DFT results

Formula, Theory, Remark, Harmonic free energy of adsorption at 10 Pa and 200 °C [eV], Harmonic free energy of adsorption at 10 Pa and 300 °C [eV], Harmonic free energy of adsorption at 10 Pa and 400 °C [eV]
Al(N(CH3)2)2(CH3) adsorbed on Al-terminated Al3Ta(110), r2SCAN+rVV10//rev-vdW-DF2, the same calculation in rev-vdW-DF2 missed its lab check on binding energies, -1.44, -1.10, -0.77